Calculated properties

TlGaSeTe (No. 46) was studied in WC (remark: doubtful: it includes the strain energy of another functional's geometry), where its relative energy E_rel (reference: Fmmm ordering) equals 0.324 meV atom⁻¹. ordered GaTe0.5Se0.5 (No. 127) was studied in PBEsol (remark: doubtful: it includes the strain energy of another functional's geometry), where its relative energy E_rel (reference: Fmmm ordering) equals -10.87 meV atom⁻¹.